DFT results

When Ti$_2$Ta$_3$Au$_2$ (001) in I4/mmm, No. 139 is calculated with r2SCAN (remark: on (001), O next to Ti, H to Au and Ti), the barrier to splitting gaseous H2O in r2SCAN is 0.81 eV, the barrier to splitting adsorbed H2O in r2SCAN is 1.12 eV, the transition-state energy for splitting H2O in r2SCAN is 0.81 eV and the energy of H2O's fragments side by side in r2SCAN is -0.51 eV.
We ran r2SCAN+rVV10 on La$_3$GaSe$_6$ in Cmc2$_1$, No. 36 and found that its density is 5.46 g/cm³, its energy above competing phases is 20 meV/atom and its cohesive energy is 5.12 eV/atom.
When TaW$_3$N$_6$ (11$\bar{2}$3) in P6$_3$/mcm, No. 193 is calculated with r2SCAN, the surface energy is 2.30 J/m2.
We ran the study of doping limits (r2SCAN+rVV10, against HSE06's band edges) on Cu$_2$SiTe$_3$ in Cc, No. 9 and found that its p-type doping limit above the valence-band top is -0.72 eV and its n-type doping limit below the conduction-band bottom is 0.64 eV.
When RbHf6N7 in P3m1 is calculated with r2SCAN, the computed band gap is 0.00 eV.
When ScRu$_2$Sb in Fm$\bar{3}$m, No. 225 is calculated with r2SCAN+rVV10, the formation energy is -0.67 eV/atom.
We ran r2SCAN on Co$_9$Ga$_8$Sn$_2$ in P4/mmm, No. 123 (remark: the magnetic order is undecided) and found that its largest atomic moment is 0.87 μB, its magnetisation is 0.04 T, its size of the spin polarisation at Fermi level is 11 % and its lead of parallel spins over the best other order is -36.5 meV per magnetic atom.
We ran HSE06 on KCuIr$_2$S$_4$ in P$\bar{3}$m1, No. 164 and found that its computed least direct gap is 2.46 eV, its computed band gap with spin-orbit coupling is 2.22 eV, its density is 6.64 g/cm³ and its energy above competing phases is 11 meV/atom.